When the reaction Al(CH3)* + H* → Al* + CH4* on Al-terminated D023-ZrAl3(110) is calculated with rev-vdW-DF2, the Al-C distance in the transition state (breaking bond) is 2.18 Å, the C-H distance in the transition state (forming bond) is 1.45 Å, the magnitude of the transition state's imaginary frequency (rigid slab) is 1342 cm-1, the net Bader charge on the adsorbate in the transition state is -0.34 e and the zero-point correction to the forward barrier is -0.02 eV.
When the reaction AlH(CH3)2* → AlH(CH3)* + CH3* on Al/Ni-terminated NiAl(110) precovered with 5.3 CH3 per nm² (0.94 nm² cell) is calculated with rev-vdW-DF2, the Al-C distance in the transition state (breaking bond) is 2.94 Å, the magnitude of the transition state's imaginary frequency (rigid slab) is 44 cm-1, the net Bader charge on the adsorbate in the transition state is 0.00 e and the zero-point correction to the forward barrier is -0.01 eV.